Rh2Pd3Bi4 [Pmmn] was studied in r2SCAN+rVV10, where its formation energy equals -0.2 eV per atom.

Within r2SCAN+U, CrO(PO4) [Ama2] is found to have a density of 2.54 g/cm³ and an energy above competing phases of 79 meV/atom.

Within r²SCAN, Mn2ZnAs2 [P42/nmc] is found to have a bulk modulus of 61 GPa.

Y2Fe2GaGe2Si [P1] was studied in r²SCAN, where its formation energy equals -0.6 eV per atom.